{"compound": "beta-Si3N4", "system": "phosphorus–phosphorus complex (P_{Si}–P_{Si}), charge +1, spin 1/2, about C1 symmetry, nucleus: P with 4 N at 1.68 to 2.08 Å, part of the defect and with the most spin", "method": "hybrid DFT (HSE06)", "remark": "this charge is never the stable one; the isotropic part lacks core polarization", "³¹P HFC A_xx (principal value of smallest magnitude) [MHz]": 3027, "middle principal phosphorus-31 HFC value by magnitude [MHz]": 3053, "³¹P principal hyperfine coupling constant (largest in magnitude) [MHz]": 3491}